Calculated properties

Compound & Symmetry & Theory & Remark & Bulk modulus B$_0$ [GPa] \\
\hline
Cs$_2$MgBr$_4$ & I4/mmm, No. 139 & PET-OMAD-S (machine-learned potential) & - & 17 \\
SrMg$_3$Ag$_2$ & P6/mmm, No. 191 & PBEsol & - & 44 \\
PdIn$_2$ & Fm-3m, No. 225 & LDA & - & 101 \\
MnFePt$_2$Ni$_8$ & C2/m, No. 12 & PET-OMat-S (machine-learned potential) & - & 139 \\
Ni$_3$Al$_2$Bi & P-6m2, No. 187 & HSE06 & - & 129 \\
In$_6$PAs$_5$ & C222, No. 21 & PET-OMAD-S (machine-learned potential) & - & 55 \\
ZrAgGe$_2$ & P4/nmm, No. 129 & PBEsol & - & 122 \\
NaGaSnO$_4$ & I-4, No. 82 & LDA & doubtful: it relaxed to a cell whose proportions differ from the given one's by over 8% & 40 \\
ordered In$_{0.25}$Al$_{0.25}$Ga$_{0.5}$P$_{0.25}$Sb$_{0.75}$ & Cm, No. 8 & PBEsol & - & 55 \\
Fe$_2$SnPb & Imm2, No. 44 & SevenNet-l3i5 (machine-learned potential) & - & 84 \\
Ti2RhPtPb2 & P-6m2 & PBEsol & - & 150 \\
Y2H2TeSe3 & Pm & PET-OMAD-S+D3(BJ) (machine-learned potential) & - & 31 \\
In$_3$Al$_3$P$_2$Sb$_4$ & P3m1, No. 156 & HSE06 & - & 57 \\
Sc3Pd2Au & P4/mmm & HSE03 & - & 115 \\
Mg$_2$Ir$_3$Sb & P-3m1, No. 164 & PBEsol & - & 182 \\
AgCuZnGeSe$_4$ & I-4, No. 82 & PBEsol & - & 65 \\